According to r2SCAN+rVV10, rhombohedral Bi4Se3(0001)/monoclinic Mg3P2O8(011) has a minimum distance across the interface d_min of 2.87 Å and a potential step due to the interface dipole of -0.363 eV.